DFT results

Within r²SCAN+rVV10, the band of the Si-O stretch of OH bonded to Hf and Si (one mode per cell) at the reacting site before the step O-HfI3* + H2S → O-HfI2(SH)* + HI (earlier: HfI4 binds at O-H and loses I as HI) on α-cristobalite SiO2(101) surface with 4.9 single silanol groups per nm² (slab model with a cell area of 1.6 nm²) is found to have a mean length of the bonds involved in the stretch of 1.679 angstrom and an axial component of the bond's Cartesian interatomic force constant of 18.0 eV/Å². Within r²SCAN+rVV10, the band of the Hf-N stretch of N bonded to two C and Hf (mixed with the rock of CH3 bonded to C; skeletal bend at N bonded to two C and Hf; one mode per cell) at the reacting site after the step Si-H* + Hf(NEt2)4 → Si-Hf(NEt2)3* + HNEt2 on Si(100)-(2×1) with the dangling bond of each dimer atom saturated by H (slab model with a cell area of 1.2 nm²) (remark: the product may have lower forms) is found to have a mean length of the bonds involved in the stretch of 2.010 angstrom, an axial component of the bond's Cartesian interatomic force constant of 19.4 eV/Å² and a weight of the assigned motion in the band of 27 %. Within DFT-PBEsol, the band of the O-H stretch of OH bonded to two Hf (one mode per cell) at the reacting site before the step O-H* + O-MoO2Cl* → (O)2MoO2* + HCl (earlier: MoO2Cl2 binds at O-H and loses Cl as HCl) on hydroxylated monoclinic HfO2(001) (bridging OH density 7.6 nm⁻²) (slab model with a cell area of 1.1 nm²) is found to have a mean length of the bonds involved in the stretch of 0.970 angstrom. Within rev-vdW-DF2, the band of the C-C stretch of CH2 bonded to C and Si (mixed with the C-C stretch of CH3 bonded to C; rock of CH3 bonded to C; the lower in wavenumber of 2 such; one mode per cell) at the reacting site after the step N-H* + Si(nPr)(OMe)3 → N-Si(nPr)(OMe)2* + MeOH on β-Si3N4(0001) with 6.0 NH2/nm² and 6.0 NH/nm² (slab model with a cell area of 1.5 nm²) (remark: the product may have lower forms) is found to have a mean length of the bonds involved in the stretch of 1.535 angstrom.